## 4H-SiC (P63mc), Y on C's site, 4H polytype, quasi-cubic (k) C site, charge +2, 1 unpaired electron, Y relaxed off the site
HSE06 (partly with r²SCAN force constants) + T-matrix results
remark: not checked against measurements; the defect's scattering is probably a little low; a weak resonance can come from the cell's size; leaves out scattering by the defect's spin or reorientation; from a small supercell, whose images affect the defect strongly
resonant phonon-scattering frequency: 2.7 THz